r2SCAN gives BeCN2 (space group Cmc21) a computed least direct gap of 2.54 eV.